When a neutral Li vacancy (site 2 of 2) in Li2CuMoWO8 (P1) (26-atom cell, from the pure elements) is calculated with r2SCAN+rVV10 (remark: doubtful: it includes the strain energy of another functional's geometry), the energy of formation is 4.97 eV. When a neutral fluorine vacancy defect (site 1 of 2) in Y2PF3 (Cmmm) (relative to the pure elements, supercell of 24 atoms) is calculated with PBEsol, the energy of formation is 5.74 eV. When a neutral hydrogen interstitial in rocksalt BaSe (Fm-3m) (Se-rich environment, 32 atoms per supercell) is calculated with PBE+D4 (remark: doubtful: it includes the strain energy of another functional's geometry), the energy of formation is 1.60 eV. We ran PBE on a neutral Sc-on-In antisite in YScInN3 (P3m1) (24-atom cell, from the pure elements) (remark: doubtful: it includes the strain energy of another functional's geometry) and found that its energy of formation is -4.58 eV. We ran PBE on neutral antisite magnesium on the mercury sublattice in ordered Mg0.5Hg0.5S (R3m) (relative to the pure elements, supercell of 28 atoms) and found that its energy of formation is -2.64 eV. We ran PET-MAD-S 1.6 (machine-learned potential) on neutral antisite aluminum on the arsenic sublattice in Ga2Al2N3As (P3m1) (relative to the pure elements, supercell of 32 atoms) and found that its energy of formation is 0.55 eV. When a neutral selenium vacancy defect in a sheet of NbSe2 (Se-rich environment, 36 atoms per supercell) is calculated with PET-OMAD-S (machine-learned potential), the energy of formation is 2.52 eV. We ran PBE on a neutral hafnium vacancy defect in ordered Hf0.5Ti0.5Si2 (F222) (relative to the pure elements, supercell of 36 atoms) and found that its energy of formation is 3.69 eV.